DFT results

r2SCAN predicts that CaAg$_{3}$Zn$_{8}$ in P3m1 has a calculated band-gap energy of 0.00 eV.
HSE06 predicts that BaCo2(AsO4)2 in R-3 has a calculated band-gap energy of 3.79 eV.
HSE06 gives CsPdH3 in P63/mmc a calculated band-gap energy of 0.00 eV.
HSE06 gives Ge$_{2}$P$_{2}$S$_{6}$ in Pc a calculated band-gap energy of 2.89 eV.
HSE06 predicts that AlThSbO$_{6}$ in P312 has a calculated band-gap energy of 5.65 eV.
HSE06 gives Mg$_{3}$Rh$_{2}$Si in Fd-3m a calculated band-gap energy of 0.00 eV.
HSE06 gives BaCaZnSn in F-43m a calculated band-gap energy of 0.28 eV.
HSE06 predicts that PbZn$_{4}$SiTeO$_{10}$ in Pnma has a calculated band-gap energy of 4.10 eV.